Calculated properties

Tetrakis(tert-butoxo)hafnium adsorbed on a full inhibitor layer of pyridine (bound by pyridine → C5H4N* + ½ H2; 4.7 per nm²), less one molecule per cell, on clean (111) facet of Cu (supercell area of 1.48 nm²) was studied in transition-state theory on r²SCAN+rVV10 (remark: not checked against measurements; with estimated vibrations), where its kB T² d ln k_des/dT for molecular desorption at 250 °C equals 0.86 eV, its log10 of the prefactor of molecular desorption in s⁻¹ at 250 °C equals 20.8, its log10 k_des (k_des in s⁻¹) for desorption of the intact molecule at 150 °C equals 10.6 and its log10 k_des (k_des in s⁻¹) for desorption of the intact molecule at 250 °C equals 12.6.
the aqueous oxidation of the Si-H bond of Si(OSiH3)3-H (a cluster model of silicon's native oxide) by ClO⁻ (explicit solvation by 3 extra waters, 1 molar etchant, oxidation in more than one elementary step) was studied in ωB97M-V/C-PCM//B3LYP-D4 (remark: this method missed its lab check; the change with temperature is unreliable), where its log10 of the pseudo-first-order Eyring rate constant per bond in s⁻¹ at 80 °C and 1 mol/L etchant equals 0.9.
polar orthorhombic (Pca21) Hf0.5Zr0.5O2 with Ce on 6.25% of the cation sites ((111) film at -2% biaxial strain, one quasi-random Hf15Zr15Ce2O64 cell, uniform polarization reversal through the tetragonal structure) was studied in LDA (remark: not checked against measurements), where its ferroelectric switching barrier equals 45.3 meV per formula unit, its end-point energy difference of the switching path (final minus initial) at fixed dopant arrangement equals 9.2 meV per formula unit and its half of the polarisation reversal 2P_s along the c-axis equals 57.5 μC/cm2.
A Cl atom (bonded to Si of the surface; one of 2 alike) of reacted SOCl2 (split into OS (on Si) and 2 × Cl (on Si)) on bare Si(100), with buckled dimers (p(2×2)) (coverage 0.85 per nm²) was studied in r²SCAN+rVV10 (remark: other products may be lower), where its Cl–Si bond length to the surface equals 2.07 Å and its vertical distance above the highest heavy atom of the adsorbate-free surface equals 1.7 Å.
Within transition-state theory on rev-vdW-DF2//r²SCAN+rVV10, the reaction O-H* + MoCl5 → O-MoCl4* + HCl at a full inhibitor layer of acetylacetone (enol) (bound by Hacac + OH* → C5H7O2* + H2O; 3.1 per nm²), less one molecule per cell, on amorphous Ta2O5 with 4.7 OH per 100 Å² of surface (1.27 nm² slab cell, gas phase at 10 Pa) (remark: not checked against measurements; one patch of a glass that a learned potential made; the slab has a lower form; with estimated vibrations) is found to have a log10 of the net rate per site in s⁻¹ at 250 °C, ignoring competing reactions of 4.1, a log10 of the net rate per site in s⁻¹ at 400 °C, ignoring competing reactions of 3.9 and a log10 of the net rate per site in s⁻¹ at 550 °C, ignoring competing reactions of 3.5.
Within r²SCAN-D4/SMD//B3LYP-D4, Si-O scission by HF(aq) + H3O⁺(aq) in Si(OH)3-OGa(OH)2(H2O) (Ga silicate cluster) (associative mechanism, not the lowest pathway located, 3 additional explicit waters, preformed etchant complex at 1 mol/L) (remark: this method missed its lab check; the metal has fewer neighbors than in many solids, so may react far more easily than its film; the metal may hold too few waters; forms with a further bridge, which can be much lower, were left out) is found to have a maximum Gibbs energy rise from the reactants or any minimum to a later transition state at 25 °C of 50.8 kJ/mol.
Within ωB97X-D3(BJ), gaseous SiMe2(NCO)⁻ (singlet, anion of: (isocyanato)dimethylsilicon) is found to have a centre-to-ligand Si–C distance of 1.938 Å, a Si-N internuclear distance of 1.854 Å, a C–Si–C interatomic angle of 97 deg and a θ_C-Si-N of 96 deg.
gaseous CoCp(C2H4) (name: (cyclopentadienyl)(ethylene)cobalt) was studied in ωB97X-D3(BJ), where its Hirshfeld charge of the cobalt atom equals 0.20 e, its cyclopentadienyl Hirshfeld charge q(Cp) equals -0.16 e, its Hirshfeld charge on the C2H4 ligand equals -0.04 e, its Hirshfeld atomic spin population of cobalt equals 1.96, its Hirshfeld spin population of the cyclopentadienyl (Cp) group equals 0.13 and its Hirshfeld spin population on the ethylene ligand equals -0.09.